Computed values

3C-silicon carbide, Na_C defect, q = +2, spin 1/2, with off-center relaxation of Na, phonon-electron scattering omitted
functional: r²SCAN + T-matrix and Boltzmann transport
remark: this method missed its lab check on dopants that give free carriers; the defect's scattering is probably a little low; leaves out scattering by the defect's spin or reorientation; rough, as it's largely extrapolated to long waves; rough, as an atom is too loosely held to be harmonic
lattice thermal conductivity at room temperature for a defect concentration of 1 × 10²¹ cm⁻³: 50.7 W/(m K)